Simulation summary

PdNiSi2 (P4mm), at 4.5 GPa by DFT (PBEsol) -> volume 12.4 Å³ per atom
zirconium chloride (ZrCl4) (No. 13), -4.5% uniaxial strain along [010], other dimensions held by r2SCAN meta-GGA (remark: doubtful) -> hole mass (harmonic mean over directions) 1.671 m_e
Al8Cu3Rh (No. 5) by DFT (PBEsol) -> formation energy -0.31 eV per atom
TiAl2SrO6 (No. 121) by DFT (PBEsol) -> hole mass (harmonic mean over directions) 1.009 m_e
Ru3Ir2Co (P-3m1), -0.75% uniaxial strain along [0001] by DFT (PBEsol) -> lattice constant a 2.664 Å, lattice constant c 12.80 Å, density 15.75 g/cm³, mean distance to the nearest neighbour 2.602 Å, shortest distance from Co to its first shell of neighbours 2.540 Å, longest distance from Co to its first shell of neighbours 2.664 Å
NbHfCN (No. 10) by SevenNet-l3i5 (machine-learned potential) -> volume 11.6 Å³ per atom
B2 nickel monosilicide by DFT (PBEsol) -> density 6.519 g/cm³, mean distance to the nearest neighbour 2.430 Å, lattice constant a 2.806 Å, mean distance from the Si site to its 8 nearest neighbours 2.430 Å; vs measured: NiSi (orthorhombic, Pnma): density = 5.97 g/cm³ (calculated from X-ray lattice constants)
AlInS3 (No. 194) by DFT-LDA -> hole mass (harmonic mean over directions) 0.731 m_e, shear modulus (Hill average) 34.59 GPa, Young's modulus (Hill average) 91.90 GPa, elastic constant C11 126.5 GPa, elastic constant C12 87.37 GPa